Simulation summary

PbPd7P2 (space group I4/mmm, tetragonal) | DFT (LDA) (remark: doubtful) | density of states within about 0.2 eV of the Fermi level 0.435 states/eV per atom